First-principles data

Formula, Case, Method, Remark, Average F–Ti ICOHP of added F bonded to 2 Ti [eV], Mean fluorine–titanium bond order (ICOBI) for added fluorine bound to 2 Ti
"fluorinated TiO₂ anatase (001) carrying 4.7 atop F per square nanometre, after each of 1.6 O per square nanometre was replaced by 2 F", A = 1.28 nm² per surface cell, r²SCAN+rVV10, "a rebuilt layer, which a real surface needn't reach; from a provisional projection", -3.28, 0.40